Computed values

compound	symmetry	system	method	result
tetragonal ScPdCuGe2	No. 119	-3.6% biaxial strain parallel to (001), zero out-of-plane strain	r2SCAN	mean nearest-neighbor separation 2.475 Å; minimum first-shell distance around Ge 2.313 Å; longest Ge bond length in the first coordination shell 2.414 Å
PbHgS2	Amm2	on the lattice of PbSnS2	r2SCAN+rVV10	mean nearest-neighbor separation 2.691 Å; average distance from the Hg site to its first coordination shell 2.540 Å
orthorhombic CrAu5	No. 65	in the WAu5 lattice	r2SCAN	mean nearest-neighbor separation 2.794 Å; average nearest-neighbor distance at the 12-coordinate Cr site 2.888 Å
tetragonal ordered Sn0.125Si0.875	No. 115	+1% biaxial strain parallel to (001), zero out-of-plane strain	r2SCAN	mean nearest-neighbor separation 2.411 Å; minimum first-shell distance around Sn 2.557 Å; longest Sn bond length in the first coordination shell 2.557 Å
rhombohedral Al2Ni3As	No. 166	in the Mg2Ni3As lattice	r2SCAN	mean nearest-neighbor separation 2.487 Å; average nearest-neighbor distance at the 16-coordinate Al site 2.878 Å